Computed values

formula & space group & functional & remark & net magnetic moment μ [Bohr magnetons per atom] \\
\hline
NiAs2S4 & C2/m & r2SCAN+rVV10 & the magnetic order is undecided & 0.10 \\
MnGa3O6 & P1 & r2SCAN+U & - & 0.00 \\
SrLa2MnO6 & P63/mmc & r2SCAN+U & - & 0.00 \\
Mn2Pd & I4/mmm & r2SCAN+rVV10 & - & 0.00 \\
CsPaSe3 & Pnma & HSEsol & - & 0.00 \\
La3P5Ti & No. 193 & r2SCAN & - & 0.00 \\
CaRuSb2Te6 & C2/m & r2SCAN & - & 0.00 \\
Al4N5Y & No. 36 & r2SCAN & - & 0.00 \\
Cu3GaO6 & No. 7 & r2SCAN & - & 0.00 \\
CrSiTeO7 & P-1 & r2SCAN+rVV10 & the magnetic order is undecided & 0.05 \\
AgCCu & No. 164 & r2SCAN & - & 0.00 \\
LiV2O2F2 & I41md & r2SCAN+U & - & 0.00 \\
BPt2Ta & No. 2 & r2SCAN & - & 0.00 \\
LiMoO2 & No. 166 & r2SCAN+U & - & 0.00 \\
NbPdS3 & C2/m & r2SCAN+rVV10 & - & 0.00 \\
CoMn2S3 & I-42d & r2SCAN+rVV10 & - & 0.33 \\
ordered Sc0.2Ga0.8N & No. 31 & r2SCAN & - & 0.00 \\
Al2CuO4 & No. 141 & r2SCAN+U & - & 0.00 \\
Ge2Sc3 & No. 62 & r2SCAN & the magnetic order is undecided & 0.18 \\
CdIn2GeAs4 & P-42m & r2SCAN+rVV10 & - & 0.00 \\
AgInMgTe4Zn & No. 82 & r2SCAN+rVV10 & - & 0.00 \\
PtSi2P4 & P2/m & r2SCAN+rVV10 & - & 0.00 \\
As4Ba2Be5Mn2Ni8Si & No. 139 & r2SCAN & the magnetic order is undecided & 0.07 \\
CCaCo & No. 14 & r2SCAN & - & 0.00 \\